amorphous Ga-Zn oxide (Ga:Zn = 2:1), O atom (bonded to 2 Ga and 1 Zn; 3.15 Å from the defect) at an O vacancy (charge 0; the missing O was bonded to 3 Ga; nearest metals Ga at 1.4 Å, Ga at 1.5 Å, Ga at 2.8 Å, Ga at 3.4 Å and Ga at 3.6 Å)
functional: HSE06 on r2SCAN geometries
remark: such values missed their lab check; a learned potential made the glass; includes a lasting rearrangement of the glass
C_Q(¹⁷O): 6.18 MHz

HfO2 (Pca21), Ti on Hf's site next to a vacancy of O, charge -1, spin 1/2, on the O site with 4 Hf at a mean 2.18 Å, about C1 symmetry, nucleus: O with 2 Hf at 2.00 to 2.07 Å and 1 Ti at 2.13 Å, 2.13 Å from the atom with the most spin
functional: r2SCAN on HSE06 geometries
remark: the electron may be partly the host's own; in a test radical the isotropic part was over 25% off the all-electron value
isotropic hyperfine parameter a for ¹⁷O: -4.40 MHz
axial component of the ¹⁷O hyperfine tensor, (A∥ − A_iso)/2: -2.61 MHz

diffusion of the interstitial O along the (112)[1-10] symmetric tilt grain boundary in C11b WSi2
functional: GGA-PBEsol
remark: not checked against measurements; some host atoms leave their sites in the lowest form
segregation energy relative to the same defect in bulk WSi2 (negative = favourable): -1.89 eV

the gas-phase dissociative electron attachment e⁻ + LaCl2(OtBu) → LaCl(OtBu)⁻ + Cl
functional: PBE0-D3(BJ)//ωB97X-D3(BJ)
remark: not checked against measurements
thermochemical reaction threshold ΔE(0 K): 4.38 eV